DFT results

Q: What does hybrid DFT (HSE06) give for NaMnF₄ [P2₁/c]?
A: The calculated minimum direct energy gap is 3.94 eV.

Task: estimate the r²SCAN+rVV10 result for K2LiLuSb2 [Ibam].
Answer: first-neighbor distance r(Lu–Sb) 2.94 Å, first-neighbor distance r(Li–Sb) 2.98 Å and first-neighbor distance r(K–Sb) 3.56 Å